DFT results

Q: What does MACE-MPA-0 (machine-learned potential) give for CuHf4Zn (P4/mmm, tetragonal)?
A: The E_form is -0.17 eV per atom.

Task: estimate the HSE06 result for Al2In3PSb4(11-20) surface (R3m, rhombohedral) (8.8 Å thin film).
Answer: conduction band minimum below the vacuum level 3.72 eV

Q: What does r²SCAN give for Ag2S3(010) surface (Fdd2, orthorhombic) (12.3 Å thin film)?
A: The mean nearest-neighbour distance is 2.229 Å, the vertical distance between the film's topmost and bottommost nuclei is 10.35 Å and the minimum nearest-neighbour distance is 2.070 Å.

Task: estimate the WC result for Rh3Co7 (P-6m2).
Answer: density of states N(E) averaged over approximately E_F ± 0.4 eV 1.156 states/eV per atom, spin polarization near the Fermi level -22.41 % and largest atomic spin magnetic moment 1.828 μB

Q: What does PET-OMat-S (machine-learned potential) give for Al4Ni5Sc (P4/mmm, tetragonal)?
A: The lowest zone-centre optic mode frequency (negative when imaginary) is 81.33 cm-1.

Q: What does HSE06 give for H replacing O (4-fold site) in orthorhombic LaO3Y (Pnma, orthorhombic) (1 in every 24 substituted)?
A: The substitution energy is 6.04 eV.

Q: What does HISS give for Nb3Si2 (P4/mbm, tetragonal)?
A: The density of states N(E) averaged over approximately E_F ± 0.4 eV is 0.404 states/eV per atom.

Task: estimate the r²SCAN result for AlCaGaIr (C2/m, monoclinic).
Answer: mean atomic volume 19.7 Å^3/atom